When Mn occupying Al sites at a symmetric tilt boundary in CsCl-type NiAl (Σ = 5, boundary plane (310), tilt axis [001]) (solute concentration per unit boundary area: 1.29 nm⁻²) is calculated with r2SCAN, the minimum Mn–Ni separation is 2.63 Å, the minimum Mn–Al separation is 2.85 Å, the change in grain boundary normal expansion with respect to the clean boundary is 0.01 Å and the m_Mn, magnetic moment of the Mn solute is 3.92 μB.